Simulation summary

With r2SCAN+rVV10, we obtain for a loss peak (mostly the umbrella of CH3 bonded to N) in the infrared difference spectrum (after less before, reacting groups only, field normal to the surface, 20 cm-1 line width) of the step NMe2* + H* → HNMe2 (earlier: HNMe2 dissociates at a bond to H) on adsorbate-free Rh(111) (1.0 nm² per periodic cell) (remark: such values missed their lab check in r2SCAN+rVV10; the product may have lower forms) an ω_harm of 1437 1/cm. With r2SCAN+rVV10, we obtain for the band of the O-H stretch of OH bonded to Si (one mode per cell) at the reacting site after the step O-H* + HfCl4 → O-HfCl3* + HCl on α-quartz SiO2(10-10) with 7.6 vicinal silanols per nm² (1.3 nm² per periodic cell) (remark: such values missed their lab check in r2SCAN+rVV10; the product may have lower forms) an ω_harm of 3792 1/cm, a Morse-corrected vibrational frequency of 3607 1/cm and a harmonic freq. (deuterated, H → D) of 2761 1/cm. With rev-vdW-DF2, we obtain for the band of the Hf-O stretch of O bonded to Hf and Si (mixed with the motion of the slab's own bonds; one mode per cell) at the reacting site after the step O-H* + Hf(NMe2)4 → O-Hf(NMe2)3* + HNMe2 on Si0.5Ge0.5(100), with OH on each dimer's Si and H on its Ge, on alternate sides of the row (1.2 nm² cell) (remark: one random arrangement of the alloy; the product may have lower forms) an ω_harm of 436 1/cm. Calculations on the band of the skeletal bend at CH bonded to two C and three Mo (the highest in wavenumber of 5 such; one mode per cell) at the reacting site after the step Pt(MeCp)Me3 → Pt(MeCp)Me2* + Me* on adsorbate-free Mo(110) (1.1 nm² per periodic cell) with r2SCAN+rVV10 (remark: such values missed their lab check in r2SCAN+rVV10; other bonds also changed, which the equation doesn't show; the product may have lower forms) yield an ω_harm of 679 1/cm. With GGA-PBEsol, we obtain for the band of the scissor of NH2 bonded to Si (one mode per cell) at the reacting site before the step N-H* + SiHCl3 → N-SiHCl2* + HCl on β-Si3N4(0001) surface terminated with 6.0 NH2 and 6.0 NH per nm² (1.5 nm² per periodic cell) (remark: such values missed their lab check in r2SCAN+rVV10) an ω_harm of 1442 1/cm. With GGA-PBEsol, we obtain for the band of the skeletal bend at C bonded to two C, N and two W (mixed with the skeletal bend at CH bonded to two C and two W; skeletal bend at CH bonded to two C and W; the highest in wavenumber of 3 such; one mode per cell) at the reacting site after the step aniline → NHPh* + H* (aniline dissociates at a bond to H) on adsorbate-free W(110) (1.1 nm² per periodic cell) (remark: such values missed their lab check in r2SCAN+rVV10; the product may have lower forms) an ω_harm of 510 1/cm. With r2SCAN+rVV10, we obtain for the band of the Ir-C stretch of CH2 bonded to C and Ir (one mode per cell) at the reacting site before the step Et* + H* → C2H6 (earlier: C2H6 dissociates at a bond to H) on adsorbate-free Ir(111) (1.0 nm² per periodic cell) (remark: such values missed their lab check in r2SCAN+rVV10) an ω_harm of 482 1/cm and a harmonic freq. (deuterated, H → D) of 436 1/cm. Calculations on a defect pair of substitutional P and substitutional Sn (PGe–SnGe) in Ge-I (at the measured lattice, charge +1, C3v symmetry, local vibrational mode: the highest of 2, 2-fold degenerate) with GGA-PBEsol yield a harmonic vibrational frequency (64-site supercell, single k-point) of 333 1/cm. Calculations on a gain peak (mostly the O-H stretch of hydrogen-bonded OH bonded to three Al; the higher in wavenumber of 2 such) in the infrared difference spectrum (after less before, reacting groups only, field normal to the surface, 20 cm-1 line width) of the step O-H* + HfCl4 → O-HfCl3* + HCl on hydroxylated α-Al2O3(1-102) surface with 4.1 terminal and 4.1 bridging OH groups per nm² (1.2 nm² per periodic cell) with r2SCAN+rVV10 (remark: such values missed their lab check in r2SCAN+rVV10; the product may have lower forms) yield an ω_harm of 2768 1/cm. Calculations on a defect pair of an Al substitutional on Ga and the N self-interstitial (Al(Ga)–N(i)) in wurtzite GaN in #186 (charge +3, C3v symmetry, local vibrational mode: the highest of 6, mainly a stretch of N-N) with PBEsol at r2SCAN's lattice yield a harmonic vibrational frequency (72-site supercell, single k-point) of 2072 1/cm. Calculations on the band of the symmetric Si-H stretch of SiH2 bonded to two Ge (one mode per cell) at the reacting site before the step SiH2* → SiH* + H* (bridging neighbouring atoms of two dimers in one row (Ge and Ge)) on otherwise clean Si(001)-2×1, with its top layer of Ge (2.4 nm² per periodic cell) with r2SCAN+rVV10 yield an ω_harm of 2154 1/cm, a Morse-corrected vibrational frequency of 2073 1/cm and a harmonic freq. (deuterated, H → D) of 1541 1/cm. With r²SCAN, we obtain for a defect pair of a C substitutional on O and a Ca substitutional on Zr (CO–CaZr) in monoclinic ZrO2 in #14 (charge -1, at a 3-fold site of O, C1 symmetry, local vibrational mode: the only one, mainly a stretch of O-C) (remark: its lab check passed, but had no case like this) a harmonic vibrational wavenumber of 922 1/cm, a harmonic frequency with ¹³C substituted for ¹²C at the defect C atom of 898 1/cm and a harmonic wavenumber after ¹⁶O → ¹⁸O isotopic substitution of one oxygen atom 1.44 Å from the defect's carbon of 907 1/cm. With GGA-PBEsol, we obtain for the band of the bend of OH bonded to two Hf (the 2nd highest in wavenumber of 5 such; one mode per cell) at the reacting site after the step O-H* + O-HfCl3* → (O)2HfCl2* + HCl (earlier: HfCl4 binds at O-H and loses Cl as HCl) on OH-terminated amorphous HfO2 (6.7 OH nm⁻²) (1.2 nm² per periodic cell) (remark: such values missed their lab check in r2SCAN+rVV10; one small patch, and a learned potential made the glass; the product may have lower forms) an ω_harm of 875 1/cm. With GGA-PBEsol, we obtain for the band of the rock of NH2 bonded to Al (mixed with the Al-N stretch of NH2 bonded to Al; 4 modes per cell) at the reacting site after the step N-H* + N-Hf(NH2)3* → (N)2Hf(NH2)2* + NH3 (earlier: HfCl4 binds at N-H and loses Cl as HCl, then NH3 replaces the grafted group's Cl with NH2, releasing HCl (three times)) on AlN(10-10) with 1 ML NH2 atop surface Al and 1 ML H atop surface N (one per site) (0.9 nm² per periodic cell) (remark: the product may have lower forms) a harmonic vibrational frequency (intensity-weighted average) of 714 1/cm. With rev-vdW-DF2, we obtain for the band of the Ru-C stretch of CH2 bonded to C and Ru (mixed with the skeletal bend at CH bonded to two C, Pt and Ru; one mode per cell) at the reacting site after the step Pt(MeCp)Me3 → C9H15Pt* + H* (Pt(MeCp)Me3 dissociates at a C-H bond of the ring's methyl) on adsorbate-free Ru(0001) (1.0 nm² per periodic cell) (remark: such values missed their lab check in r2SCAN+rVV10; the product may have lower forms) an ω_harm of 458 1/cm. Calculations on a defect pair of a B substitutional on C and a B substitutional on Si (BC–BSi) in 4H-SiC in #186 (4H polytype, charge 0, Cs symmetry, local vibrational mode: the highest of 2, mostly of atoms other than the defect's B and B, in a phonon gap) with r²SCAN (remark: its lab check passed, but had no case like this) yield a harmonic vibrational wavenumber of 691 1/cm and a harmonic wavenumber ω for the doubly ¹⁰B-substituted defect (¹¹B₂ → ¹⁰B₂) of 693 1/cm.